According to r²SCAN, NdFe4Co(11-21) (P-6m2, no. 187) has a γ_surf of 1.86 J m⁻².
At the r²SCAN level, Zr2InC MAX phase(10-10) shows a γ_surf of 1.76 J m⁻².
According to r²SCAN, the (111) surface of KBaGdWO6 (F-43m) (remark: may be polar) has a γ_surf of 1.38 J m⁻².
According to r²SCAN, ordered NaIn0.5Al0.5Te2(1 1 0) (I-4, no. 82) has a γ_surf of 0.33 J m⁻².